Calculated properties

Calculations on BaRh2GaAs (I4mm) (+0.5% biaxial strain in the (100) plane) with SevenNet-0 (machine-learned potential) (remark: without LO-TO splitting) yield an ω_max(Γ) of 224 cm-1.

Calculations on N1 Ti6 (P3̄1m, #162) with DFT-LDA (remark: without LO-TO splitting) yield an ω_max(Γ) of 596 cm-1.